Simulation summary

When a (21-34)-oriented In6IrO12 surface (R-3) (O termination above In6IrO10, from the bulk band edges) is calculated with hybrid DFT (HSE06), the electron affinity (EA) is 5.3 eV.
When a Cl–vacancy defect pair (Cl_{O}–V_{O}) in monoclinic ZrO2 (P21/c) is calculated with DFT (r2SCAN) (remark: Cl_O–v_O(+5) may not be converged), the E(5+/3+) - E_VBM is -0.53 eV.
When a Te-on-Zn antisite defect in Zn3BeTe4 (I-42m) (site 2a at 0 0 0, in the growth that favours it most) is calculated with r2SCAN+rVV10 with HSE06 band edges, the energy of defect formation with the Fermi level at the gap centre is 1.83 eV.
We ran r2SCAN+rVV10 with HSE06 band edges on Li on Cd's site in CsCdBr3 (P63/mmc) (remark: further charges may be stable) and found that its zero-phonon line (ZPL) for electron capture at q = 0 is 2.91 eV, its Franck-Condon shift d_FC for capture of an electron by a center of charge 0 is 1.43 eV, its avg. phonon energy (e⁻ capture at q = 0) is 18 meV, its lower limit of the Huang-Rhys parameter for electron capture at q = 0 is 81.1, its classical ΔE_b for nonradiative electron capture at charge 0 is 0.38 eV and its luminescence band maximum for radiative capture of an electron by the defect with charge 0 is 1.48 eV.